Calculated properties

r2SCAN+rVV10//rev-vdW-DF2 gives the reaction Mo(CH3NCH2)* → Mo* + CH3NCH2* on Mo/N-terminated β-Mo2N(001) (remark: this method puts whole depositions too far uphill) a surface reaction energy ΔE, each adsorbate in its own cell of 0.23 eV.
r2SCAN+rVV10 predicts that the etch step *AlF2 + *F → AlF3(g) (the Al is an adatom, and takes F from the terrace) on Al(111) with 3.6 F/nm² on the terrace (periodic surface cell, 1.10 nm² in area) (remark: not checked against measurements) has an E_rxn to the isolated products of 0.71 eV, a ΔE_rxn (to adsorbed products) of -0.25 eV, an E_des(product) of 0.96 eV, an energy of reaction forming the adsorbed product, lowest-energy structure found of -0.87 eV and a desorption energy of the gas-phase product from its most stable adsorbed configuration found of 1.58 eV.
optB88-vdW//r2SCAN+rVV10 gives the reaction GaMe3 → C3H8Ga* + H* (by C-H scission; GaMe3 = trimethylgallium) at a full inhibitor layer of (dimethylamino)trimethylsilane (bound by SiMe3(NMe2) → SiC5H14N* + ½ H2; 2.0 per nm²) on clean Mo(110) surface (1.54 nm² of surface per supercell) (remark: not checked against measurements; other bonds change too; the inhibitors move aside, over an unknown barrier) an energy of the adsorbed products relative to the separated reactants of -1.71 eV.
optB88-vdW//rev-vdW-DF2 gives the surface step CH3CN* + O* → CH2CN* + OH* on the (110) face of tungsten (remark: not checked against measurements) a surface reaction energy ΔE, each adsorbate in its own cell of 1.64 eV.
r2SCAN+rVV10//rev-vdW-DF2 predicts that cyclo[C(C(CH2)(CH3))CHCHC(CH3)CHCH]_ad + O_ad → cyclo[C(C(CH2)2)CHCHC(CH3)CHCH]_ad + OH_ad on the (10-15) surface of Ru (remark: not checked against measurements) has a surface reaction energy ΔE, each adsorbate in its own cell of -0.04 eV.
ωB97M-V//r2SCAN+rVV10 with a CCSD(T) cluster correction predicts that the reaction OH* + BuPO3H2 → O2P(OH)Bu* + H2O (BuPO3H2 = butylphosphonic acid) on amorphous SiO2 with 4.1 OH per nm² (1.45 nm² cell) (remark: not checked against measurements; one patch of a glass that a learned potential made; the slab has a lower form) has an energy of the adsorbed products relative to the separated reactants of -1.30 eV, a reaction energy from the separated reactants to the separated products of -0.91 eV and an energy of desorption of the volatile product of 0.40 eV.
r2SCAN+rVV10//rev-vdW-DF2 predicts that splitting of CH3OH* into CH3* and OH* on the (111) face of rhodium with preadsorbed chlorine at 6.0 × 10¹⁴ cm⁻² (slab area 1.01 × 10⁻¹⁴ cm² per cell) (remark: not checked against measurements; the slab's lower magnetic state isn't used) has a surface reaction energy ΔE, each adsorbate in its own cell of 0.29 eV.
RPBE//rev-vdW-DF2 predicts that the bond-breaking step that turns adsorbed CHNH into adsorbed HCN plus hydrogen adatom on Ni/Si-terminated NiSi(111) (remark: not checked against measurements) has a surface reaction energy ΔE, each adsorbate in its own cell of -0.20 eV.
r2SCAN+rVV10 gives the reaction O-H* + HfI4 → O-HfI3* + HI at a full inhibitor layer of ethanol (bound by EtOH + OH* → C2H5O* + H2O; 5.9 per nm²) on amorphous HfO2 with 6.7 OH per 100 Å² of surface (1.19 nm² of surface per supercell) (remark: not checked against measurements; one patch of a glass that a learned potential made) an energy of the adsorbed products relative to the separated reactants of 0.08 eV.
r2SCAN+rVV10//rev-vdW-DF2 gives the reaction CH3CHC(O)CHCHCHC* → CH3CHC(O)CCHCHC* + H* on Ir(111) (remark: not checked against measurements) a surface reaction energy ΔE, each adsorbate in its own cell of 0.23 eV.
RPBE//r2SCAN+rVV10 gives the reaction Hf-N-H* + WF6 → Hf-N-WF5* + HF (next cycle's ligand exchange; following N-H* + HfCl4 → N-HfCl3* + HCl and then N-HfCl3* + NH3 → N-HfCl2(NH2)* + HCl and then N-HfCl2(NH2)* + NH3 → N-HfCl(NH2)2* + HCl and then N-HfCl(NH2)2* + NH3 → N-Hf(NH2)3* + HCl; the grafted Hf is bonded to one N and two NH2 of the surface) on β-Si3N4(0001) with 6.0 NH2 and 6.0 NH per nm² (1.50 nm² cell) (remark: not checked against measurements; other bonds change too) a reaction energy from separated reactants to separated products of -0.70 eV, a ΔE_rxn from the separated reactants to the adsorbed products, prior to desorption of -0.72 eV and an energy required to desorb the gaseous product of 0.02 eV.
r2SCAN+rVV10//rev-vdW-DF2 gives CH3C(CH2)OH(a) → CH3C(CH)OH(a) + H(a) on the (110) face of CsCl-prototype RuSi terminated by both Ru and Si (remark: not checked against measurements) a surface reaction energy ΔE, each adsorbate in its own cell of 0.30 eV.
rev-vdW-DF2 predicts that the elementary step *PH → *H + *P on the Co/Si-terminated (100) surface of CoSi (remark: not checked against measurements) has a surface reaction energy ΔE, each adsorbate in its own cell of -0.08 eV.
ωB97M-V//r2SCAN+rVV10 with a CCSD(T) cluster correction gives the etch step (*Si)2(*SiH)SiF + HF(g) + HF(g) → (*Si)2SiF2 + *SiH2 + HF(g) (HF breaking the Si-Si dimer bond, with a second HF as the proton's relay) on Si(100)-(2×1):H with one H on each dimer atom (periodic surface cell, 1.18 nm² in area) (remark: not checked against measurements; other bonds change too; the product probably lies well above its usual form) a reaction energy from the separated reactants to the separated products of 0.50 eV.
optB88-vdW//rev-vdW-DF2 predicts that the reaction Zr(N(CH3)2)4* → Zr(CH3NCH2)(N(CH3)2)3* + H* on Si-terminated ZrSi2(021) (axes c < a < b) (remark: this method puts whole depositions too far uphill) has a surface reaction energy ΔE, each adsorbate in its own cell of -0.71 eV.
RPBE//rev-vdW-DF2 predicts that Br–Si bond cleavage in adsorbed SiBr, leaving Br* and Si*, on tetragonal WSi2(112) with Si termination (remark: not checked against measurements) has a surface reaction energy ΔE, each adsorbate in its own cell of -0.58 eV.
rev-vdW-DF2 predicts that the reaction cyclo[CCHCHCHCHCH]* → cyclo[CCCHCHCHCH]* + H* on Si-terminated TiSi(210) (axes b < c < a) (remark: not checked against measurements) has a surface reaction energy ΔE, each adsorbate in its own cell of 0.36 eV.
optB88-vdW//r2SCAN+rVV10 predicts that the reaction O-H* + RuCpEt(CO)2 → O-RuEt(CO)2* + CpH (RuCpEt(CO)2 = dicarbonyl(cyclopentadienyl)(ethyl)ruthenium) on amorphous TiO2 with 4.1 OH per 100 Å² of surface (1.46 nm² of surface per supercell) (remark: not checked against measurements; one patch of a glass that a learned potential made) has an energy of the adsorbed products relative to the separated reactants of -0.54 eV, a reaction energy from the separated reactants to the separated products of 0.58 eV, an E(separated products) − E(separated reactants), with the surface annealed of 0.47 eV and an energy of desorption of the volatile product of 1.12 eV.
ωB97M-V//r2SCAN+rVV10 predicts that the reaction Mo(cht)(CO)2* + H2 → MoH(CO)2(cht·H)* on amorphous Al2O3 with 7.2 OH per nm², carrying the product of Mo(cht)(CO)3 → Mo(cht)(CO)2* + CO (1.11 nm² cell) (remark: not checked against measurements; one patch of a glass that a learned potential made; the slab has a lower form) has an energy of the adsorbed products relative to the separated reactants of 0.57 eV.
RPBE//rev-vdW-DF2 gives the reaction Sc(Me-amd)Cp2* + H* → Sc(Me-amd)(Cp)* + CpH* on Al/Sc-terminated Al3Sc(111) (Me-amd: N,N'-dimethylacetamidinate) (remark: this method puts whole depositions too far uphill) a surface reaction energy ΔE, each adsorbate in its own cell of 0.33 eV.
r2SCAN+rVV10//rev-vdW-DF2 gives CHNH* → HCN* + H* on the Si-terminated TaSi2(10-12) surface (remark: not checked against measurements) a surface reaction energy ΔE, each adsorbate in its own cell of -0.09 eV.
r2SCAN+rVV10//rev-vdW-DF2 predicts that the surface reaction cyclo[CH(O)CHCHCHCH](a) → CHCHCHCHCHO(a) on the Co(0001) facet (remark: not checked against measurements) has a surface reaction energy ΔE, each adsorbate in its own cell of 0.03 eV.
r2SCAN+rVV10//rev-vdW-DF2 predicts that the reaction RuCp2* → Ru(cyclo[CCHCHCHCH])(Cp)* + H* on Al-terminated RuAl(100) (remark: this method puts whole depositions too far uphill) has a surface reaction energy ΔE, each adsorbate in its own cell of -1.16 eV.
rev-vdW-DF2//r2SCAN+rVV10 predicts that the reaction Hf(NEtMe)4 → Hf(NEtMe)3* + NEtMe* (Hf(NEtMe)4 = tetrakis(ethylmethylamido)hafnium) at a full inhibitor layer of butanethiol (bound by BuSH → C4H9S* + ½ H2; 6.1 per nm²) on clean Cu(111) surface (1.48 nm² of surface per supercell) (remark: not checked against measurements; a product has no bond to the surface, and might desorb; a surface atom is drawn up, over an unknown barrier; includes a rearrangement of the surface) has an energy of the adsorbed products relative to the separated reactants of 1.38 eV.
rev-vdW-DF2 gives the reaction Ti(N(CH3)2)3(NH3)(Cp)* → Ti(N(CH3)2)3(Cp)* + NH3* on N/Ti-terminated TiN(100) (remark: this method puts whole depositions too far uphill) a surface reaction energy ΔE, each adsorbate in its own cell of 0.00 eV.